Calculated properties

formula, space group, system, method, remark, binding energy E_b (positive values indicate an attractive interaction) [eV]
Cu, Fm-3m, "C-H pair (interstitial C and interstitial H), 108-site supercell, 3.63 Å apart, sharing 1 host neighbour, C beside 6 Cu, H beside 6 Cu", RPBE on rescaled r2SCAN geometries, not checked against measurements, 0.009